Simulation summary

DFT-r2SCAN predicts that S<sub>F</sub> in cubic CaF<sub>2</sub> (1 in every 32 substituted) has a substitution energy E<sub>sub</sub> of 7.62 eV.
vdW-DF-cx gives a substitutional Ge impurity at the vanadium site (Ge_V) in rhombohedral GaVC2 in R3m, No. 160 (1 in 7) (remark: doubtful: it includes the strain energy of another functional's geometry) a substitution energy E<sub>sub</sub> of 1.78 eV.
AM05 gives Ga<sub>Pb</sub> (site 2 of 2) in Pb<sub>3</sub>Se<sub>2</sub>Te in C2/m, No. 12 (1 in every 15 substituted) (remark: doubtful: it includes the strain energy of another functional's geometry) a substitution energy E<sub>sub</sub> of 0.52 eV.
SevenNet-l3i5 (machine-learned potential) gives Fe substituting for Ni in NbNiSi in F-43m (1 in 8) a substitution energy E<sub>sub</sub> of -0.35 eV.
PET-OMat-S (machine-learned potential) predicts that Br<sub>Se</sub> (site 1 of 2) in Ge<sub>2</sub>SSe<sub>3</sub> in C2, No. 5 (1-in-18 doping, with +2% equibiaxial strain parallel to (100), a {001} plane of the underlying tetragonal lattice) has a substitution energy E<sub>sub</sub> of 0.08 eV.
DFT (LDA) predicts that In<sub>Ge</sub> in Ge<sub>3</sub>Si<sub>3</sub>N<sub>8</sub> in P-6, No. 174 (1 in every 6 substituted) (remark: doubtful: it includes the strain energy of another functional's geometry) has a substitution energy E<sub>sub</sub> of 3.12 eV.
PET-OMat-S (machine-learned potential) gives Hf substituting for Nb in TaNb2P3 in P-6m2 (1 in 8) a substitution energy E<sub>sub</sub> of -0.38 eV.
MACE-MPA-0 (machine-learned potential) predicts that P substituting for S (site 3 of 4) in NbW3S8 in Pmm2 (1 in 16) (remark: doubtful: it includes the strain energy of another functional's geometry) has a substitution energy E<sub>sub</sub> of 1.38 eV.